When NiSbSe (space group P213) is calculated with r2SCAN+rVV10, the density ρ is 7.69 g/cc, the energy relative to competing phases is -28 meV per atom, the energy of cohesion is 3.80 eV per atom and the DOS at the Fermi level is 0.45 per eV per atom.